| Crystal | System | Method | Remark | Result |
|---|---|---|---|---|
| amorphous indium gallium zinc oxide with an atomic ratio of In:Ga:Zn = 1:2:1 | O atom (bonded to 2 Ga and 1 Zn; 3.48 Å from the defect) at interstitial H (charge -1; as a hydroxyl; nearest metals Zn at 2.3 Å, Zn at 2.4 Å, Ga at 2.5 Å, In at 2.7 Å and In at 3.0 Å) | r2SCAN | such values missed their lab check; a learned potential made the glass; metals trap two of the electrons, and in HSE06 such forms are almost never as stable as charge +1 | nuclear quadrupole coupling constant C_Q of ¹⁷O 5.27 MHz; EFG asymmetry parameter η 0.53 |
| decomposition of surface-bound CH2C(O)CHC(CH2)O to surface-bound CH2CCHC(CH2)O and oxygen adatom on Mo(111) | - | r2SCAN+rVV10//rev-vdW-DF2 | the same calculation in rev-vdW-DF2 missed its lab check | activation barrier relative to the adsorbed reactant 0.88 eV |